Simulation summary

Compound & Space group & Case & Method & Remark & WF [eV] & measured \\
\hline
CuSnO2 & P4mm & free-standing 2D crystal, 1 monolayer & PBE+D3(BJ)+U & doubtful: the k-mesh, or the interpolation on it, may be too coarse & 5.22 & - \\
(11-20)-oriented WC-type TaC surface & - & film 10.6 angstroms in thickness & RPBE & - & 3.46 & TaC (Fm-3m): work function = 3.8 eV \\